Calculated properties

r2SCAN+rVV10 gives the reaction Cl* + H* → HCl(g) (recombinative desorption) at the two atoms of one dimer (Ga-Cl and As-H) on otherwise clean GaAs(001) with the α variant of the centred 4×4 reconstruction (site: central dimer of a block, cell area: 1.28 nm²) a Cl-H distance at the transition state (a bond that the reaction forms) of 1.61 Å, a As-H distance at the transition state (a bond that the reaction breaks) of 1.78 Å, a Ga-Cl distance at the transition state (a bond that the reaction breaks) of 2.43 Å and a lower bound on the transition state's imaginary frequency of 663 cm-1.